Simulation summary

Crystal, Space group, Theory, Remark, Alloy formation enthalpy from the P-62m parent compounds HfRuB and HfCoB [meV per atom]
B3 Co1 Hf3 Ru2, "Amm2, no. 38", PW91, doubtful: it includes the strain energy of another functional's geometry, 5.818